reaction Ti(CH3CH(CH3)O)4* → Ti(CH3CH(CH3)O)3(CH3C(CH3)O)* + H* on Si-terminated C54-TiSi2(111) precovered with 17.6 Ti per nm², 1.82 nm² surface supercell
functional: harmonic transition-state theory on optB88-vdW//rev-vdW-DF2
remark: the same calculation in rev-vdW-DF2 missed its lab check on clean surfaces' barriers; the surface itself rearranges; only an estimate, as no saddle converged; may be too fast, as any rise to the separated fragments isn't counted
log10 of the reaction probability per collision from the gas (300 °C): 0.0

splitting of surface-bound AlCl3 into surface-bound AlCl2 and Cl on the Al/Co-terminated (110) face of CoAl already carrying 17.6 adsorbed cobalt atoms per square nanometer, 0.91 nm² surface supercell
functional: RPBE//rev-vdW-DF2
remark: may include the slab's own magnetism; an adsorbed state may be short-lived; it may split as it lands; no saddle was found on the path; further bonds break past the saddle
energy of the proposed path's top above the adsorbed reactant: 0.28 eV

sinoite (Si2N2O), P–C defect pair (P_Si–C_N), charge +1, spin 1/2, about C1 symmetry, nucleus: C with 1 P at 1.73 Å and 2 Si at 1.83 to 1.84 Å, part of the defect and with the most spin
functional: DD-PBE0 on HSE06 geometries
isotropic ¹³C hyperfine coupling a: 70.5 MHz
axial ¹³C hyperfine coupling b (A∥ = a + 2b): 68.9 MHz
net spin on the atom (in its Voronoi cell): 0.796 electrons

amorphous W2C with one added Ti atom, initially placed in the largest voids and relaxed, averaged over sites
functional: r²SCAN
remark: not checked against measurements; a learned potential made the glass; the glass settled further at some sites; an estimate, as the glass settled further at some sites
solution energy (against bulk Ti): -0.78 eV

Co (Fm-3m), in shear on (111) along [-1-12], other stresses relaxed
functional: RPBE
remark: not checked against measurements; the functionals may not fail in the same way; in PBEsol an instability sets in before the peak
engineering shear strain at the peak stress: 31.5 %

bilayer of GaSe-type Ga2SSe (S-Ga-Ga-Se from the bottom) in AbbA BaaB stacking, stacking written from the bottom layer up, anion sites capitalized
functional: r²SCAN+rVV10
remark: not checked against measurements
valence band maximum relative to the vacuum above (at 0.17 of the way from Γ to K): -5.745 eV
share of the valence band maximum on layer 1 from the bottom: 65 %
share of the valence band maximum on layer 2 from the bottom: 35 %
conduction band minimum relative to the vacuum above (at M): -3.621 eV
share of the conduction band minimum on layer 1 from the bottom: 16 %
share of the conduction band minimum on layer 2 from the bottom: 84 %

BeSe (F-43m, #216), under [110] uniaxial tensile stress
functional: r²SCAN
lowest phonon frequency (over a small supercell's wavevectors without the translations, negative if imaginary, at 20% tensile strain): 1.96 THz

otherwise clean GaSb(110) surface, reaction PH3(g) + CH3* → PH2* + CH4(g) (exchange with a surface group; the molecule's H atom bonds to the surface group's C atom, and the rest of the molecule stays on the surface) at a surface Ga atom, H bonded to a neighbouring Sb, A = 1.58 nm² per cell
functional: ωB97M-V//r²SCAN+rVV10
remark: not checked against measurements
adsorption energy before reaction (negative if bound): -0.86 eV
reaction energy (from the separated reactants to the separated products): -0.69 eV
reaction energy (from the separated reactants to the adsorbed products, before desorption): -0.96 eV
desorption energy of the gaseous product: 0.26 eV